Computed values

With r²SCAN, we obtain for C8H6N2O2S4 (No. 2) (at 1.5 gigapascals) a mh* (harmonic average over directions) of 0.616 m0.